DFT results

[rev-vdW-DF2] elementary step NH2(ads) + O(ads) → NH(ads) + OH(ads) on D023-ZrAl3(110) (Al termination) (remark: not checked against measurements): reaction energy (each species adsorbed separately) = 0.64 eV
[rev-vdW-DF2] HCOOH(ads) → HCOO(ads) + H(ads) on Ru(10-15) at a PhEt precoverage of 1.8 nm⁻², 1.69 nm² cell, PhEt: ethylbenzene (remark: not checked against measurements; an adsorbed state may be short-lived): reaction energy (each species adsorbed separately) = -1.62 eV
[r²SCAN+rVV10] Ge(110), with one F on each top Ge atom, etch step (*Ge)GeF3 + HF(g) → *GeH + GeF4(g) (HF breaking the last Ge-Ge back bond; once the site has reacted with 2 F2), 1.36 nm² cell (remark: not checked against measurements; may include the relief of strain in an etched pit; other bonds change too): reaction energy (from the separated reactants to the separated products) = -0.04 eV, reaction energy (from the separated reactants to the adsorbed products, before desorption) = -0.59 eV, desorption energy of the gaseous product = 0.55 eV
[optB88-vdW//rev-vdW-DF2] the reaction HCHO* → CH2* + O* on Rh(111) precovered with 1.9 (EtCp) per nm², 1.57 nm² cell (remark: not checked against measurements): reaction energy (each species adsorbed separately) = -0.08 eV
[rev-vdW-DF2] elementary step Pt(C2H4)F5* + * → PtF5* + C2H4* on Pt(111) (remark: this method puts whole depositions too far uphill): reaction energy (each species adsorbed separately) = -0.43 eV
[rev-vdW-DF2//r²SCAN+rVV10] (0001) surface of AlN, hydrogen-terminated away from the reaction site, reaction OH* + H* → H2O(g) (recombinative desorption) at two neighbouring top atoms (Al-OH and Al-H), θ_H = 0.75 ML, cell area 1.00 nm² (remark: not checked against measurements): reaction energy (to the separated products) = 3.72 eV, reaction energy (to the adsorbed products, before desorption) = 2.06 eV, desorption energy of the gaseous product = 1.67 eV
[r²SCAN+rVV10//rev-vdW-DF2] the reaction HCOOH* → HCOO* + H* on Ir(111) precovered with 1.9 hfac per nm², 1.61 nm² cell, hfac: hexafluoroacetylacetonate (remark: not checked against measurements): reaction energy (each species adsorbed separately) = -0.75 eV
[r²SCAN+rVV10//rev-vdW-DF2] Mo(N(CH3)2)4(NH3)* ⟶ Mo(N(CH3)2)4(NH2)* + H* at the Mo/N-terminated β-phase Mo2N(001) surface (remark: this method puts whole depositions too far uphill; may include the slab's own magnetism): reaction energy (each species adsorbed separately) = -1.38 eV
[RPBE//rev-vdW-DF2] MoF5* + SiH3* → MoF4* + SiH3F* step on the (110) surface of Mo5Si3 with Si termination (remark: this method puts whole depositions too far uphill): reaction energy (each species adsorbed separately) = -0.22 eV
[rev-vdW-DF2] reaction hfac* → CF2C(O)CHC(CF3)O* + F* on Al/Cu-terminated θ-CuAl2(101), hfac: hexafluoroacetylacetonate (remark: not checked against measurements; the surface itself rearranges): reaction energy (each species adsorbed separately) = -1.23 eV
[rev-vdW-DF2] reaction Ni(dmap)2* → Ni(dmap)* + dmap* on Ni/Si-terminated NiSi(111) precovered with 13.0 Si per nm², 1.54 nm² cell, dmap: 1-dimethylamino-2-propoxide (remark: this method puts whole depositions too far uphill; the surface itself rearranges; the search may have missed a lower arrangement of the layer): reaction energy (each species adsorbed separately) = -3.52 eV
[HSE06-D3(BJ)//r²SCAN+rVV10 with a ωB97M-V cluster correction] H-terminated diamond(111), reaction Cl(g) + H* → HCl(g) (abstraction by a radical) at a surface C atom, lateral cell area of 0.88 nm² (remark: not checked against measurements): reaction energy (from the separated reactants to the separated products) = 0.01 eV
[rev-vdW-DF2] the reaction Mo(PF3)4* → Mo(PF3)3* + PF3* on Mo/Si-terminated tetragonal MoSi2(110) (remark: this method puts whole depositions too far uphill; a ligand is bound by another atom than usual): reaction energy (each species adsorbed separately) = -1.22 eV
[RPBE//rev-vdW-DF2] reaction Hf(N(CH3)2)4* → Hf(N(CH3)2)3* + N(CH3)2* on Si-terminated HfSi(210) (axes b < c < a) (remark: this method puts whole depositions too far uphill): reaction energy (each species adsorbed separately) = -1.03 eV
[optB88-vdW//rev-vdW-DF2] C2H5_ads → C2H4_ads + H_ads on aluminum-terminated Ni2Al3(10-11) (remark: not checked against measurements): reaction energy (each species adsorbed separately) = -0.26 eV
[r²SCAN+rVV10//rev-vdW-DF2] OH* + * → H* + O* on Co/Si-terminated CoSi2(110), with * a surface site (remark: not checked against measurements): reaction energy (each species adsorbed separately) = -0.66 eV